Computed values

an extra Tl atom in hydrogenated amorphous silicon carbonitride (SiCN:H) with 39% H, charge 0, mean over cells' lowest sites by DD-PBE0 on r²SCAN geometries (remark: not checked against measurements; the glass is a bond-switching model) → E<sub>sol</sub> (ref. free Tl atom) -0.33 eV
an extra V atom in amorphous Ta36Si14N50, relaxed from the largest voids, mean over sites by PBEsol on r²SCAN geometries (remark: not checked against measurements; a learned potential made the glass; the glass settled further at some sites) → E<sub>sol</sub> (ref. bulk V) -0.69 eV
Ni (Fm-3m), F trapped at a vacancy, ferromagnetic, F next to 9 Ni, including the vacancy's formation, F taken from HF with release of H2 by PBEsol on rescaled RPBE geometries (remark: not checked against measurements) → solution energy E<sub>sol</sub> excluding zero-point energy 3.47 eV, solution energy including RPBE zero-point energy 3.38 eV
amorphous SiOCN with 11 at.% H (Si<sub>40</sub>O<sub>40</sub>N<sub>18</sub>C<sub>10</sub>H<sub>14</sub> model), one N2 molecule, at one cell's lowest site, centred 2.8 Å from the nearest atom of the undisturbed glass, closest contact N to H 2.56 Å by PBE0-D3(BJ) on r²SCAN+rVV10 geometries (remark: not checked against measurements; the glass is a bond-switching model; for the intact gas, which may also react with the glass) → insertion energy (from the gas phase, negative when bound) -0.30 eV
titanium diboride (TiB<sub>2</sub>) (P6/mmm), H at a vacancy trap on the Ti sublattice, H next to 1 B, including the vacancy's formation, H taken from H2 gas, removed Ti referred to the pure element by RPBE on rescaled r²SCAN geometries (remark: not checked against measurements) → solution energy E<sub>sol</sub> excluding zero-point energy 5.40 eV, heat of solution with the ZPE correction calculated in r2SCAN 5.47 eV
Ti atom inserted into amorphous NbN, relaxed from the largest voids, mean over sites by r²SCAN (remark: not checked against measurements; a learned potential made the glass; the glass settled further at some sites) → E<sub>sol</sub> (ref. bulk Ti) -1.43 eV
tungsten mononitride (WN) (Pm-3m), Zn<sub>i</sub> center by PBEsol on r²SCAN geometries (remark: not checked against measurements) → dissolution energy of Zn, referenced to bulk Zn 1.61 eV
palladium silicide (Pd<sub>2</sub>Si) (P-62m), F at a vacancy trap on the Pd sublattice, the lowest of the inequivalent Pd sites, F next to 1 Si, including the vacancy's formation, F taken from F2 gas, removed Pd referred to the pure element by PBEsol on rescaled r²SCAN geometries (remark: not checked against measurements) → solution energy E<sub>sol</sub> excluding zero-point energy 0.02 eV, heat of solution with the ZPE correction calculated in r2SCAN 0.04 eV
Ni dissolved interstitially in low-k organosilicate glass (SiCOH) with two CH3 groups for every three Si, charge -1, Fermi level at mid-gap, mean over cells' lowest sites by r²SCAN+rVV10 on r²SCAN geometries (remark: not checked against measurements; the glass is a bond-switching model) → E<sub>sol</sub> (ref. bulk Ni) 4.99 eV, E<sub>sol</sub> (ref. free Ni atom) 0.14 eV
Ni<sub>2</sub>Al<sub>3</sub> intermetallic (P-3m1), C at a vacancy trap on the Ni sublattice, C next to 4 Al, including the vacancy's formation, C taken from CH4 with release of H2, removed Ni referred to the pure element by PBEsol on rescaled r²SCAN geometries (remark: not checked against measurements) → solution energy E<sub>sol</sub> excluding zero-point energy 5.19 eV, heat of solution with the ZPE correction calculated in r2SCAN 4.61 eV
tantalum carbide (TaC) (Fm-3m), W<sub>Ta</sub> center, rich limits set by the pure elements or spontaneous vacancies, ignoring other compounds by PBEsol on r²SCAN geometries (remark: not checked against measurements) → defect formation energy of dissolved W, Ta-rich chemical potentials, bulk W reference 0.80 eV, defect formation energy of dissolved W, C-rich chemical potentials, bulk W reference 0.37 eV
Ir atom inserted into amorphous HfSiO<sub>4</sub>, charge +1, Fermi level at mid-gap, mean over cells' lowest sites by r²SCAN (remark: not checked against measurements; a learned potential made the glass) → E<sub>sol</sub> (ref. bulk Ir) 3.48 eV, E<sub>sol</sub> (ref. free Ir atom) -3.62 eV
rhodium (Rh) (Fm-3m), Ir<sub>Rh</sub> center by optB86b-vdW on r²SCAN geometries (remark: not checked against measurements) → dissolution energy of Ir, referenced to bulk Ir -0.09 eV
Sn atom inserted into amorphous Si<sub>3</sub>N<sub>4</sub>, charge +2, Fermi level at mid-gap, mean over cells' lowest sites by PBEsol on r²SCAN geometries (remark: not checked against measurements; a learned potential made the glass; the guest binds to a flaw of the glass in some cells) → E<sub>sol</sub> (ref. bulk Sn) 2.02 eV, E<sub>sol</sub> (ref. free Sn atom) -1.55 eV
SiO<sub>2</sub> in non-crystalline form, one CO molecule, at one cell's lowest site, centred 3.2 Å from the nearest atom of the undisturbed glass, closest contact C to O 3.10 Å by r²SCAN on r²SCAN+rVV10 geometries (remark: not checked against measurements; a learned potential made the glass) → insertion energy (from the gas phase, negative when bound) -0.14 eV
titanium nitride (TiN) (Fm-3m), H<sub>i</sub> center, most stable site, H taken from H2 gas by r²SCAN+rVV10 on rescaled r²SCAN geometries (remark: not checked against measurements) → solution energy E<sub>sol</sub> excluding zero-point energy 2.41 eV, heat of solution with the ZPE correction calculated in r2SCAN 2.52 eV
Mg atom inserted into amorphous TiN, relaxed from the largest voids, mean over sites by RPBE on r²SCAN geometries (remark: not checked against measurements; a learned potential made the glass) → E<sub>sol</sub> (ref. bulk Mg) 0.26 eV
sp²-bonded amorphous BN, one Kr atom, at one cell's lowest site, centred 3.13 Å from the nearest atom of the undisturbed glass, closest contact Kr to B 3.16 Å by r²SCAN+rVV10 (remark: not checked against measurements; the glass is a bond-switching model) → insertion energy (from the gas phase, negative when bound) -0.27 eV, ZPE correction to the solution energy 0.01 eV
hydrogenated a-Si containing 10 atomic percent hydrogen (represented by H<sub>12</sub>Si<sub>108</sub>), one CO molecule, at one cell's lowest site, centred 2.21 Å from the nearest atom of the undisturbed glass, closest contact C to H 2.39 Å by rev-vdW-DF2 on r²SCAN+rVV10 geometries (remark: not checked against measurements; a learned potential made the glass; for the intact gas, which may also react with the glass) → insertion energy (from the gas phase, negative when bound) 0.05 eV
added aluminum atom in amorphous SiO<sub>2</sub> of low density, charge +1, Fermi level at mid-gap, mean over cells' lowest sites by r²SCAN+rVV10 on r²SCAN geometries (remark: not checked against measurements; the glass is a bond-switching model) → E<sub>sol</sub> (ref. bulk Al) 0.98 eV, E<sub>sol</sub> (ref. free Al atom) -2.76 eV
a-SiO<sub>2</sub> (1 OH per 6 Si, Si<sub>36</sub>O<sub>75</sub>H<sub>6</sub> supercell), one H2O molecule, at one cell's lowest site, centred 2.45 Å from the nearest atom of the undisturbed glass, closest contact O to H 1.73 Å by r²SCAN+rVV10 (remark: not checked against measurements; the glass is a bond-switching model) → insertion energy (from the gas phase, negative when bound) -0.75 eV, ZPE correction to the solution energy 0.09 eV
Cu atom inserted into amorphous HfAl<sub>2</sub>O<sub>5</sub>, charge +2, Fermi level at mid-gap, mean over cells' lowest sites by r²SCAN (remark: not checked against measurements; a learned potential made the glass; the glass settled further in some cells) → E<sub>sol</sub> (ref. bulk Cu) 1.76 eV, E<sub>sol</sub> (ref. free Cu atom) -2.14 eV
Zn atom inserted into amorphous Si<sub>4</sub>O<sub>5</sub>N<sub>2</sub>, charge 0, mean over cells' lowest sites by r²SCAN (remark: not checked against measurements; a learned potential made the glass) → E<sub>sol</sub> (ref. bulk Zn) 0.59 eV, E<sub>sol</sub> (ref. free Zn atom) -0.89 eV
RuAl (Pm-3m), Fe on Al's site, rich limits set by the pure elements or spontaneous vacancies, ignoring other compounds by r²SCAN (remark: not checked against measurements) → defect formation energy of dissolved Fe, Ru-rich chemical potentials, bulk Fe reference -0.15 eV, defect formation energy of dissolved Fe, Al-rich chemical potentials, bulk Fe reference 1.28 eV
titanium silicon carbide (Ti<sub>3</sub>SiC<sub>2</sub>) (P6<sub>3</sub>/mmc), W<sub>i</sub> center by optB86b-vdW on r²SCAN geometries (remark: not checked against measurements) → dissolution energy of W, referenced to bulk W 2.83 eV
Cu atom inserted into amorphous Ru<sub>72</sub>B<sub>28</sub>, relaxed from the largest voids, mean over sites by RPBE on r²SCAN geometries (remark: not checked against measurements; a learned potential made the glass) → E<sub>sol</sub> (ref. bulk Cu) 1.04 eV, E<sub>sol</sub> at the TS of the minimum-barrier hop (vs. bulk Cu) 2.65 eV
RuSi (Pm-3m), F trapped at a vacancy of Si, F next to 8 Ru and 6 Si, including the vacancy's formation, F taken from F2 gas, removed Si referred to the pure element by r²SCAN+rVV10 on rescaled r²SCAN geometries (remark: not checked against measurements) → solution energy E<sub>sol</sub> excluding zero-point energy -0.17 eV, heat of solution with the ZPE correction calculated in r2SCAN -0.16 eV
TaN (P-6m2), B trapped at a vacancy of N, B next to 6 Ta, including the vacancy's formation, B taken from α-rhombohedral B, removed N referred to the pure element by RPBE on rescaled r²SCAN geometries (remark: not checked against measurements) → solution energy E<sub>sol</sub> excluding zero-point energy 2.17 eV
borophosphosilicate glass with three B and two P to 14 Si (modelled as Si28B6P4O75), one Xe atom, at one cell's lowest site, centred 2.86 Å from the nearest atom of the undisturbed glass, closest contact Xe to O 3.22 Å by r²SCAN+rVV10 (remark: not checked against measurements; the glass is a bond-switching model) → insertion energy (from the gas phase, negative when bound) -0.02 eV, ZPE correction to the solution energy 0.01 eV
K atom inserted into amorphous TiO<sub>2</sub>, charge +1, Fermi level at mid-gap, mean over cells' lowest sites by HSE06 on r²SCAN geometries (remark: not checked against measurements; a learned potential made the glass) → E<sub>sol</sub> (ref. free K atom) -4.01 eV
hafnium nitride (HfN) (Fm-3m), O<sub>i</sub> center, most stable site, O next to 4 Hf and 4 N, O taken from O2 gas by r²SCAN+rVV10 on rescaled r²SCAN geometries (remark: not checked against measurements) → solution energy E<sub>sol</sub> excluding zero-point energy -0.87 eV, heat of solution with the ZPE correction calculated in r2SCAN -0.79 eV
an extra P atom in amorphous TaN, relaxed from the largest voids, mean over sites by RPBE on r²SCAN geometries (remark: not checked against measurements; a learned potential made the glass; the glass settled further at some sites) → E<sub>sol</sub> (ref. bulk P) 0.36 eV